Computed values

compound & system & theory & remark & hydrogen-bond length from H to its acceptor (accepted from O) [Å] & height above the adsorbate-free surface's top heavy atom [Å] \\
\hline
hydroxyl-covered (0001) face of alpha-Al2O3 bearing 15.3 bridged OH groups per square nanometre & Cl atom (in Cl3Zr; bonded to Zr; accepting an H bond from O; Cl-Zr 2.42 Å; one of 2 alike) of the adsorbed product of the step O-H* + ZrCl4 → O-ZrCl3* + HCl, coverage 0.73 per nm² & r2SCAN+rVV10 & the product may have lower forms & 2.37 & 2.9 \\